Compound	Case	Functional	Remark	¹⁷O C_Q [MHz]
amorphous InGaZnO4 of low density (5.24 g/cm³)	O atom (bonded to 1 In and 2 Ga; 3.92 Å from the defect) at interstitial H (charge +1; as a hydroxyl; nearest metals Ga at 2.4 Å, Ga at 2.5 Å, Zn at 2.9 Å, Zn at 3.1 Å and Ga at 3.2 Å)	HSE06 on r2SCAN geometries	such values missed their lab check; a learned potential made the glass	5.07